Crystal	Case	Theory	Remark	Energy relative to the bulk hexagonal (P-3m1) phase and free H2O at 0 K [meV per cation]
a free-standing (01-11) film of 6 cation layers cut from hexagonal (P-3m1) La2O3	indexed on a 3.9 × 3.9 × 6.1 Å cell, 2×1 cell, with 5 H2O taken up on each face per 55 Å² cell	r²SCAN+rVV10	not checked against measurements	-227.1